* Cu3MoTe4 (#215), selenium incorporated on the tellurium sublattice, 1 in 16: PET-MAD-S 1.6 (machine-learned potential) substitution energy E_sub -0.40 eV
* rocksalt strontium oxide, tantalum incorporated on the strontium sublattice, 1 in 16: PBEsol substitution energy E_sub 4.25 eV
* Al2NP (#26), carbon incorporated on the nitrogen sublattice, 1 in 16: LDA (remark: doubtful: it includes the strain energy of another functional's geometry) substitution energy E_sub 3.49 eV
* SiBi4Te7 (#164), tin incorporated on the bismuth sublattice (site 1 of 2), 1 in 16: optB86b-vdW (remark: doubtful: it includes the strain energy of another functional's geometry) substitution energy E_sub 0.03 eV
* CdAg2SiS4 (#31), selenium incorporated on the sulfur sublattice (site 1 of 3), 1 in 16: TM (remark: doubtful: it includes the strain energy of another functional's geometry) substitution energy E_sub 0.38 eV
* Rb2SeCl6 (Fm-3m), S substituting for Se, 1 in 4: HSE06 (remark: doubtful: it includes the strain energy of another functional's geometry) substitution energy E_sub 1.39 eV
* AuTi3H3 (#223), gallium incorporated on the gold sublattice, 1 in 4: SG4 substitution energy E_sub 0.10 eV
* Ti2ZrHfN4 (#99), niobium incorporated on the titanium sublattice (site 2 of 2), 1 in 8: AM05 (remark: doubtful: it includes the strain energy of another functional's geometry) substitution energy E_sub 1.36 eV